The reaction AcOH → OAc* + H* (by O-H scission, opening one of the surface's Si-O bonds; AcOH = acetic acid) on methylated amorphous SiO2 with 2.8 × 10¹⁴ Si-CH3/cm² and 1.4 × 10¹⁴ OH/cm² (SiOCH model) (surface cell area 1.45 nm²) was studied in rev-vdW-DF2//r2SCAN+rVV10 (remark: r2SCAN+rVV10 missed its lab check on barriers; a lower, reacted state exists; one patch of a glass that a learned potential made; the slab may have a lower form), where its activation barrier (from the adsorbed state) equals 1.65 eV.